Calculated properties

formula	symmetry	system	functional	remark	result
orthorhombic PdAu2Al6 intermetallic	Immm	-	PET-OMat-S (machine-learned potential)	-	shear modulus (VRH average) 15.03 GPa; Young's modulus (Voigt–Reuss–Hill average) 43.02 GPa; Poisson's ratio νH in the Hill approximation 0.431; speed of sound (longitudinal, polycrystalline) 4.290 km s⁻¹; vt (polycrystal) 1.496 km s⁻¹; elastic Debye temperature θD 192.5 K
MAX-phase GaMo2C	-	C-site F, site fraction 1/8	r2SCAN	-	substitution energy E_sub 0.22 eV
monoclinic Al5Ga2SiP2Sb6	Cm	intermediate defect pair	HSE06	doubtful: it includes the strain energy of another functional's geometry	E(pair) − E(isolated defects) -0.149 eV
tetragonal TiVMoCo intermetallic	P4mm	Co-site Al, site fraction 1/8	r2SCAN	-	electronic DOS in a window of about ±0.4 eV centered on the Fermi energy 0.811 states/eV per atom; DOS spin polarization near EF 19.02 %; total spin magnetic moment of the cell 3.498 μ_B; maximum local spin moment 1.410 μ_B
monoclinic BaN3Cl	P2_1/m	-	HSE06	-	median optical transition energy E_med 9.655 eV
monoclinic Ge2OF4	Cc	neutral H interstitial, 28-site supercell	rVV10	doubtful: the result may have an error that comes from the set-up or the analysis	maximum local spin moment 0.164 μ_B
tetragonal Tl2BeGeTe4	I-42m	Be-site Bi, site fraction 1/4	HSE06	-	calculated largest energy gap near the Fermi level 0.504 eV; calculated energy gap between occupied and unoccupied states 0.000 eV
W2IrRh intermetallic	-	thin (110)-oriented layer, thickness ≈ 8 Å	PBEsol	-	WF 4.85 eV
tetragonal MgEu2Si2O7	P-42_1m	Eu-site Y, site fraction 1/8	PBEsol	-	DOS spin polarization near EF 89.72 %; total spin magnetic moment of the cell 49.45 μ_B; maximum local spin moment 6.798 μ_B
tetragonal Ru2Al3 intermetallic	I4/mmm	Ru-site Na, site fraction 1/10	HSE06	doubtful: it includes the strain energy of another functional's geometry	substitution energy E_sub 4.11 eV
hexagonal Ba2Li2PSb	P-6m2	-	PBEsol	-	min. optical phonon freq. at Γ (imag. as negative) 62.99 1/cm
orthorhombic beryllium zinc telluride BeZnTe2	Pmc2_1	(010) surface plane, d_slab = 14.3 Å	HSE03	-	calculated bandgap energy 2.43 eV
monoclinic lithium copper silver oxide Li10CuAgO8	C2/m	-	N12-SX	-	strong-absorption edge at α = 10 × 10⁴ cm⁻¹ 3.497 eV; reflectance (589 nm) 11.88 %; optical constant n at 589 nm 2.052; extinction coefficient κ (λ = 589 nm) 0.000; optical constant n at 193 nm 1.301; extinction coefficient κ (λ = 193 nm) 0.882
cubic platinum bismuth sulfide PtBiS	P2_13	(001) surface plane, d_slab = 9.4 Å	HSEsol+SOC	-	WF 4.75 eV
tetragonal ZrAu2Al2 intermetallic	P4/nmm	(100) surface plane, d_slab = 8.1 Å	HISS	-	WF 4.60 eV
monoclinic scandium copper silicide Sc3Cu4Si4	C2/m	Si-site Pb (3-fold site), site fraction 1/12	OFR2	doubtful: it includes the strain energy of another functional's geometry	substitution energy E_sub 1.60 eV
tetragonal Ni5GaBi intermetallic	P4/mmm	-	r2SCAN+rVV10	-	electronic DOS in a window of about ±0.4 eV centered on the Fermi energy 0.660 states/eV per atom
orthorhombic scandium vanadium oxide ScVO3	Pnma	(001) surface plane, d_slab = 5.0 Å	PBEsol	-	net spin moment 0.40 μB per atom
rhombohedral zirconium aluminum carbide Zr2AlC	R-3m	(11-20) surface plane, d_slab = 4.9 Å	r2SCAN+SOC	-	electronic DOS in a window of about ±0.2 eV centered on the Fermi energy 0.719 states/eV per atom
CaLaAgTe3	P21/m	(010) surface, 4.3 Å film	vdW-DF-cx	-	electron affinity χ 3.70 eV
monoclinic niobium molybdenum telluride Nb2MoTe6	C2/m	-	LDA	doubtful	electronic DOS in a window of about ±0.2 eV centered on the Fermi energy 0.351 states/eV per atom
tetragonal barium magnesium zirconium oxide BaMgZr2O6	I-42m	-	SevenNet-0+D3(BJ) (machine-learned potential)	-	cell volume per atom 13.5 Å^3/atom
alpha-Fe	-	Pd at a substitutional site, site fraction 1/32	LDA	-	electronic DOS in a window of about ±0.4 eV centered on the Fermi energy 1.078 states/eV per atom; DOS spin polarization near EF 19.08 %; total spin magnetic moment of the cell 70.6 μ_B; maximum local spin moment 2.332 μ_B
bismuth aluminum oxide BiAlO3	-	thin (001)-oriented layer, approximately 10 Å thick, indexed in the ordered unit cell, with Y on the outermost Bi sites	r2SCAN	-	VBM depth below vacuum 5.91 eV
GaTi2N MAX phase	-	-	rMS-RPBEl	-	electronic DOS in a window of about ±0.4 eV centered on the Fermi energy 0.412 states/eV per atom
zinc-blende AlSb	-	Al-site Fe, site fraction 1/27	PET-OMat-S (machine-learned potential)	-	substitution energy E_sub 1.94 eV
hexagonal-diamond Ge	P6_3/mmc	-	PBEsol	-	calculated bandgap energy 0.00 eV
Mg2Rh2Si	P4/mbm	(100) surface, 9.1 Å film	HSE06	-	calculated bandgap energy 0.00 eV
trigonal SnHfSSe3	P3m1	S-site Cl (next to 3 Sn), site fraction 1/6	r2SCAN+D3(BJ)	-	lattice parameter a 3.764 Å; c lattice constant 24.64 Å; average bond length at the dopant site (3 nearest neighbors) 2.788 Å; relative change in volume per atom 0.819 %
orthorhombic Mg8Au3Sn2 intermetallic	Cmmm	(010) surface plane, d_slab = 13.7 Å	r2SCAN+D3(BJ)	-	WF 4.49 eV
hexagonal lanthanum gold arsenide LaAuAs	P6_3/mmc	(11-20) surface plane, d_slab = 8.8 Å	PBEsol	-	surface formation energy 0.98 J/m²
cubic TaPdCu4 intermetallic	F-43m	neutral Pd antisite on the Ta site, relative to the pure elements, supercell of 24 atoms	PBEsol	-	ΔEf 0.44 eV